Calculated properties

| formula | system | functional | remark | nuclear quadrupole coupling constant of ⁸⁷Sr [MHz] |
|---|---|---|---|---|
| hexagonal La2O3 | nearest-neighbor Sr_{La}–N_{O} pair, charge +3, spin 1/2, on the O site with 4 La at a mean 2.39 Å, about C1 symmetry, nucleus: Sr with 7 O at 2.42 to 2.86 Å and 1 N at 2.66 Å, part of the defect, 2.66 Å from the atom with the most spin | r²SCAN on HSE06 geometries | the sign means little, as η is near 1 | 25.3 |